MgIn3 (Pm-3m) by PET-OMat-S (machine-learned potential) -> lowest optical-branch frequency at the BZ center (negative for an imaginary mode) 60.67 cm⁻¹
In3GaSb4 (R3m, no. 160) by PET-OMat-S (machine-learned potential) -> lowest optical-branch frequency at the BZ center (negative for an imaginary mode) 20.84 cm⁻¹
spinel MgRh2O4 by DFT-PBEsol -> lowest optical-branch frequency at the BZ center (negative for an imaginary mode) 173.6 cm⁻¹, birefringence (ne − no) 0.000
zinc monoselenide (ZnSe) (P63mc, no. 186), on the lattice of ZnS by PET-OMat-S (machine-learned potential) -> lowest optical-branch frequency at the BZ center (negative for an imaginary mode) 31.21 cm⁻¹
LaCo2GeSi (I4mm) by MACE-MPA-0 (machine-learned potential) -> lowest optical-branch frequency at the BZ center (negative for an imaginary mode) 112.9 cm⁻¹
Cu2InGaO4 (P-6m2) by DFT-PBE -> lowest optical-branch frequency at the BZ center (negative for an imaginary mode) 27.17 cm⁻¹
hcp iridium (P63/mmc, no. 194) by DFT-PBEsol -> lowest optical-branch frequency at the BZ center (negative for an imaginary mode) 125.5 cm⁻¹
Ni3Ag3Sn2 (P-4m2, no. 115) by PET-OMat-S (machine-learned potential) -> lowest optical-branch frequency at the BZ center (negative for an imaginary mode) 44.03 cm⁻¹